Computed values

compound  symmetry  functional  result
SrIrIn3Ga  Pmma  DFT (r2SCAN)  plasma frequency 3.23 eV; RMS Fermi velocity 6.90 ×10⁵ m/s; interconnect figure of merit ρλ 34.3 ×10⁻¹⁶ Ω m²; lowest Drude plasma frequency 2.10 eV; maximum plasma frequency 4.42 eV; ρ0λ along the best axis 19.5 ×10⁻¹⁶ Ω m²
Sr3Ga2Sn4  C2/m  DFT (r2SCAN)  Ga 4s orbital occupancy per atom 1.3; centroid of the occupied Ga 4s PDOS (EF = 0) -6.50 eV; Ga 4p orbital occupancy per atom 2.2; centroid of the occupied Ga 4p PDOS (EF = 0) -3.50 eV; Sn 5s orbital occupancy per atom 1.5; centroid of the occupied Sn 5s PDOS (EF = 0) -7.39 eV
CaYF5  C2/c  DFT (r2SCAN)  crystallographic density Dx 4.21 g cm⁻³
CsLiHfSe3  P2_1/m  r2SCAN+rVV10 shifted to the HSE06 gap  principal refractive index at 589 nm (16° from a) 2.44; refractive index (589 nm, 39° from c) 2.66; real part of the refractive index for E ∥ b at 589 nm 3.01
YbHfP2  R-3m  DFT (r2SCAN)  ρλ along the worst axis 35.8 ×10⁻¹⁶ Ω m²
Mn2Ti3Sn(PO4)6  R3  r2SCAN+U  Sn 5p orbital occupancy per atom 0.9; DOS-weighted average of E − E_VBM over occupied Sn 5p states -8.54 eV; P 3p orbital occupancy per atom 1.0; DOS-weighted average of E − E_VBM over occupied P 3p states -7.78 eV; O 2p orbital occupancy per atom 5.0; DOS-weighted average of E − E_VBM over occupied O 2p states -5.52 eV
CaBi2Te4  R-3m  r2SCAN+rVV10  volume 34.4 Å3/atom
K6MnF8  Fm-3m  r2SCAN+U  total magnetic moment per atom 0.33 μ_B/atom
AcSiS3  P21/c  r2SCAN+rVV10  volume 24.5 Å3/atom
RbYZnCl6  P-31c  r2SCAN+rVV10 shifted to the HSE06 gap  zero-frequency electronic refractive index 1.67; ion-clamped dielectric constant 2.79; real refractive index (589 nm) 1.70; long-wavelength refractive-index anisotropy 0.020; birefringence value (Δn) at λ = 589 nm 0.022; Abbe value 41
LaBi2Cu2O4S2  I4/mmm  r2SCAN+rVV10  intensity reflection coefficient at 450 nm 23 %; intensity reflection coefficient at 550 nm 21 %; intensity reflection coefficient at 633 nm 24 %; intensity reflection coefficient at 650 nm 24 %
Li3Tb2DyS6  C2/m  DFT (r2SCAN)  volume 20.5 Å3/atom